Computed values

- carbon ditelluride (space group P4₂/mnm): r2SCAN+D3(BJ) volume 36 Å^3/atom
- cesium hexafluorostannate(IV) (space group Fm-3m): PBEsol volume 21 Å^3/atom
- YLuIn₂O₆ (space group P-3m1): MACE-MPA-0 (machine-learned potential) volume 14 Å^3/atom
- Sc₃C₂ (space group R-3m), P = 5 GPa: MACE-MPA-0 (machine-learned potential) volume 16 Å^3/atom
- ordered In₀.₈Al₀.₂P₀.₈Sb₀.₂ (space group Imm2), (001)-plane biaxial strain: +3%: MS0 volume 27 Å^3/atom
- AuPd4 (space group I4/mmm): PBEsol volume 15 Å^3/atom
- SbTeSe₄ (space group P2/m): r2SCAN+D3(BJ) volume 27 Å^3/atom
- CaCoRuGe₂ (space group I-4m2), under uniaxial strain of +1.6% in the [001] direction: PBEsol volume 17 Å^3/atom
- Pd₄PtNi₅ (space group C2/m): PBEsol volume 13 Å^3/atom
- Ge₂Si₂C (space group Imm2), P = 12 GPa: PBEsol volume 15 Å^3/atom
- VFe₂ (space group I4/mmm): LDA volume 11 Å^3/atom
- TiMoNi₂Al₄ (space group Pmm2): HSE06 volume 14 Å^3/atom